Simulation summary

According to r2SCAN+rVV10, Ca3GeI8 (R-3m) has a ΔE_f of -1.5 eV atom⁻¹.
At the r2SCAN+rVV10 with HSE06 band edges level, the As self-interstitial in As4Ca3In2 (Pnnm) (at the chemical potential limit most favorable to the defect) (remark: further charges may be stable) shows an E_f(q = +1, E_F = E_VBM) of 1.70 eV, an E_f(q = 0, E_F = E_VBM) of 2.10 eV and an E_f(q = -1, E_F = E_VBM) of 2.36 eV.
At the r2SCAN+rVV10 level, the random-alloy phase of CdSnxSi1−xAs2 (x = 0.25) (I-42d) shows a ΔE_f of -0.2 eV atom⁻¹.
According to r2SCAN meta-GGA, a neutral Cu vacancy in CaCuO2 (P4/mmm) (Cu-rich) has a defect formation energy (no ionic relaxation) of 2.67 eV.
At the r2SCAN+U level, a fresnoite-type K2O8V3(100) slab (terminated by K over O and VO, from the bulk band edges) shows an EA of 3.6 eV.
At the r2SCAN+U level, an ilmenite-type MnO3Zn(10-14) slab (terminated by O over 2 O) shows a calculated electronic band gap of the surface of 1.23 eV.
According to r2SCAN meta-GGA, an AsF4KO(100) slab (P21/c) (terminated by K over F, from the bulk band edges) has an EA of 2.8 eV.
At the HSE06 hybrid DFT level, a Si monovacancy in As4Si2Sr3 (C2/c) (remark: further charges may be stable) shows a transition level (2+/0) above E_v of 0.92 eV, a transition level (2+/0) below E_c of 0.57 eV, a transition level (0/2−) above E_v of 1.25 eV and a transition level (0/2−) below E_c of 0.25 eV.
At the r2SCAN+rVV10 level, an I3Pr3Ru(10-1) slab (P21/m) (terminated by 2 I over 2 Pr) shows a specific surface energy of 0.3 J/m^2.
At the HSE06 hybrid DFT level, Zr substituting for Tm in CsTe3TmZn (Cmcm) (remark: 4f levels left out) shows a donor level (+/0) above E_v of 1.13 eV, a donor level (+/0) below E_c of 0.95 eV, an acceptor level (0/−) above E_v of 1.98 eV and an acceptor level (0/−) below E_c of 0.11 eV.
According to r2SCAN meta-GGA, monoclinic strontium metaniobate has an energy above hull (E_hull) of 0.0 meV/atom, a cohesive energy of 6.65 eV atom⁻¹ and a mass density of 5.14 g/cm³. When it is measured, the density is 5.11 g/cm³ (monoclinic, 298 K).
At the HSE06 hybrid DFT level, the H interstitial in bismuth oxyselenide (C2/c) shows a donor level (+/0) above E_v of 1.61 eV and a donor level (+/0) below E_c of 0.00 eV.
According to r2SCAN meta-GGA, a neutral Ba monovacancy in BaCuF7In (C2/c) (Ba-rich regime) has an E_form of 12.3 eV.
According to r2SCAN meta-GGA, a B6O12SZn4(110) slab (I-43m) (terminated by a half-occupied layer of B over 2 O, from the bulk band edges) has an EA of 3.2 eV.
According to r2SCAN+rVV10 with HSE06 band edges, a Ga-on-In antisite defect in AgCuGaInTe4 (I-4) (at the chemical potential limit most favorable to the defect) has an E_f(q = 0, E_F = E_VBM) of 0.05 eV.
According to r2SCAN+rVV10, a CuInSe4Sn(001) slab (I-4) (terminated by 2 Se over CuIn, from the bulk band edges) has an EA of 4.9 eV.
At the r2SCAN meta-GGA level, the (10-10) surface of ThNiIn (P-62m) (ending in half a plane of ThNiIn over In) shows an average surface stress (f_xx + f_yy)/2 (positive in tension) of 1.6 N/m.
At the r2SCAN+rVV10 level, a dilute Sn solute in 1T-HfTe2 (P-3m1) (remark: it replaces Hf; with a chemical potential of -2.89 eV for the replaced atom) shows an impurity solution energy relative to its pure element of -0.02 eV.
According to r2SCAN with HSE06 band edges, N substituting for O in Al2O7Sb2Sr (R32) (18f (-0.0, 0.61, 0.07)) has a zero-phonon energy for electron capture at a centre of charge 0 of 2.33 eV, an E_rel (e⁻ capture at q = 0) of 0.96 eV, an average phonon energy for electron capture in charge state 0 of 58 meV, a lower bound on the electron–phonon coupling strength (Huang–Rhys S) for electron capture at defect charge 0 of 16.7, a classical activation energy for non-radiative electron capture by a centre of charge 0 of 0.49 eV and a PL peak position for radiative electron capture by the 0 charge state of 1.37 eV.
According to HSE06 hybrid DFT, an O monovacancy in rubidium tungstate (C2/m) (Wyckoff position 4i (0.17, 0, 0.63)) has a transition level (2+/0) above E_v of 3.11 eV and a transition level (2+/0) below E_c of 3.07 eV.
According to r2SCAN with HSE06 band edges, C substituting for N in L-FMg2N (at the chemical potential limit most favorable to the defect) (remark: further charges may be stable) has an E_f(q = +1, E_F = E_VBM) of 1.45 eV, an E_f(q = 0, E_F = E_VBM) of 2.35 eV and an E_f(q = -1, E_F = E_VBM) of 4.16 eV.
At the r2SCAN meta-GGA level, Ti migration by the vacancy mechanism in InP (F-43m) (zinc-blende, on In's site, paired with a vacancy of In, charge -2) shows a migration barrier in all three dimensions of 1.53 eV and a maximum E_saddle among steps that move the dopant of 1.28 eV.
According to HSE06 hybrid DFT, N substituting for O in Ba2Bi2O5 (P21/c) (position 2a, x/a = 0, y/b = 0, z/c = 0) (remark: further charges may be stable) has a transition level (3+/−) above E_v of 1.37 eV and a transition level (3+/−) below E_c of 1.63 eV.
At the r2SCAN+rVV10 level, PuHI2 (R3m) shows a layer exfoliation energy of 15.1 meV Å⁻², an exfoliation energy of 54 meV/atom, a single-layer ionization energy (IE) of 5.36 eV and an electron affinity of an isolated layer of 4.66 eV.